Computed values

formula  system  functional  remark  internuclear distance r between the attacked aluminum and the leaving nitrogen [angstrom]  distance between the attacked Al and the attacking H of the molecule [angstrom]  distance d(H–H) between the molecule's attacking atom and the atom being transferred [angstrom]  r(leaving N···transferred H) [angstrom]
AlN in the amorphous state  reaction Al-N + H2 → Al-H + H-N of one molecule with one Al-N bond, at one 1.97 Å bond picked as typical, with the attacked Al bonded to 4 N, and the leaving N to 4 Al at angles of 89°, 107° and 112° to the bond, with the molecule beside it, before it reacts  r2SCAN+rVV10  a learned potential made the glass  1.99  2.69  0.75  2.51